Simulation summary

- spinel MgRh2O4 in Fd-3m, wavelength: 193: HSE06 refractive index at 193 nm on HSE06's bands 2.64, birefringence at 193 nm on HSE06's bands 0.000
- Ga2OCl4(1-10) slab in P-1: r2SCAN+rVV10 surface energy 0.12 J/m²